formula  space group  functional  result
CsLiSn2S5  P1  HSE06  calculated VBM–CBM gap 2.49 eV
VIr2Zn  Fm-3m  PBE  net spin moment 0.24 μB per atom
CrSbF8  C2/m  r²SCAN+U  net spin moment 0.00 μB per atom
MgO2  I4/mcm  r²SCAN+rVV10  atomic volume 8.5 Å³ per atom